We ran DFT-r2SCAN on Ni2MoWP4 (Pmmn) and found that its Mo d-band centre (occupied states only) is -3.62 eV.

We ran DFT-r2SCAN on MoP4 (molybdenum tetraphosphide) (C2/c) and found that its Mo d-band centre (occupied states only) is -3.04 eV.

We ran DFT-r2SCAN on Ni2MoP3 (P-6m2) and found that its Mo d-band centre (occupied states only) is -3.55 eV.

When MoNiP8 (P-31c) is calculated with DFT-r2SCAN, the Mo d-band centre (occupied states only) is -2.84 eV.